DFT results

Ba3Lu4O9 [R3, no. 146] by r²SCAN+rVV10 => elongation of the Wulff shape 1.03, sphericity of the Wulff shape 0.924
B2HfO6Sr [R-3, no. 148] by DFT-r2SCAN => shear modulus G 51 GPa, modulus of elasticity in tension 132 GPa
A15 Mo3Sn [Pm-3n, no. 223] by DFT-r2SCAN => net magnetic moment μ 0.00 μB/atom
O4TiV2 [Cmmm, no. 65] by r²SCAN+U => shear modulus G 81 GPa, modulus of elasticity in tension 200 GPa
Ba2O6PaY(210) slab [Fm-3m, no. 225] by DFT-r2SCAN => surface energy per unit area 1.07 J/m²
CdCu2Se2SiTe2 [Fmm2, no. 42] by r²SCAN+rVV10 => crystallographic density Dx 5.70 g/cm^3, formation energy with respect to competing phases 31 meV per atom, atomisation energy per atom 3.40 eV atom⁻¹
N6Ta5(11-21) slab [P6_3/mcm, no. 193] by DFT-r2SCAN => surface energy per unit area 2.34 J/m²
AsSbSr3 [P2_1/c, no. 14] by r²SCAN+rVV10 => ΔHf -1.27 eV atom⁻¹
La2O9Si3 [P6_3/m, no. 176] by DFT-HSE06 => high-frequency dielectric constant ε∞ 2.80, lowest Γ-point optical vibrational wavenumber 29 cm^-1, highest Γ-point phonon frequency including LO–TO splitting 1112 cm^-1
Ba8Ca7Mo8O48Sr8Zn [F-43m, no. 216] by DFT-r2SCAN => atomic volume 14.2 Å³ per atom
Cd16Hg15O16OsSe16 [P1, no. 1] by DFT-r2SCAN (remark: the magnetic order is undecided) => site magnetic moment (max.) 0.31 μ_B, μ_0M_s 0.01 T, magnitude of the spin polarization at the Fermi level 26 %, E(lowest non-FM order) − E(FM) 4 meV per magnetic atom
cadmium telluride [P6_422, no. 181] by the study of doping limits (r²SCAN+rVV10, against HSE06's band edges) => p-type doping limit above the VBM 0.08 eV
Ca2BeSi2O7 [P-421m] by DFT-r2SCAN => electronic part of the relative permittivity at the r²SCAN level 2.85
As4GeTe7 [P-3m1, no. 164], point defect Sn_Te by the study of a defect (r²SCAN+rVV10, against HSE06's band edges) => ΔEf of the defect at midgap under optimal growth conditions for its formation 0.51 eV
Ag2S2Se2SnZn [P1, no. 1] by r²SCAN+rVV10 => ΔHf -0.45 eV atom⁻¹
MgZrGa2 [P4/mmm], (111) surface by DFT-r2SCAN (remark: on (111), N next to Mg and Zr, H to Ga and Zr) => dissociation barrier of adsorbed NH3 (r2SCAN) 0.91 eV, energy barrier for dissociating gaseous NH3 on the surface (r²SCAN) 0.04 eV, E_ads(dissociated NH3, adjacent fragments, r2SCAN) -1.37 eV, DFT-r2SCAN transition-state energy for bond cleavage in NH3 0.038 eV